Simulation summary

At the r2SCAN level, an O atom (bonded to 2 In and 2 Zn; 3.65 Å from the defect) at an O vacancy (charge 0; the missing O was bonded to 3 In and 1 Zn; nearest metals In at 1.8 Å, Zn at 1.8 Å, In at 2.2 Å, In at 2.9 Å and Zn at 3.7 Å) in In-Ga-Zn oxide (amorphous, 1:1:2 metal atomic ratio) (remark: such values missed their lab check; a learned potential made the glass) shows a quadrupole coupling C_Q of ¹⁷O of -3.05 MHz and a field-gradient asymmetry η of 0.38.